At the DFT-r2SCAN level, a neutral vacant yttrium site (VY) in YScSe2 (R3m) (28 atoms per supercell, pure elements as reference) shows a defect formation enthalpy ΔHf of 1.42 eV. At the DFT-HSE06 level, a neutral vacant lanthanum site (VLa) (site 3 of 3) in La7Bi2SbN2 (I4/mmm) (24 atoms per supercell, pure elements as reference) (remark: doubtful: it includes the strain energy of another functional's geometry) shows a defect formation enthalpy ΔHf of 1.38 eV. At the DFT-r2SCAN level, a neutral vacant aluminum site (VAl) (site 2 of 4) in TiWPt2Al4 (Pmm2) (32 atoms per supercell, pure elements as reference) shows a defect formation enthalpy ΔHf of 2.44 eV. At the r²SCAN+D3(BJ) level, a neutral Ga vacancy (site 2 of 2) in In5Ga2AlN8 (P3m1) (48-atom cell, from the pure elements) shows a defect formation enthalpy ΔHf of 6.94 eV.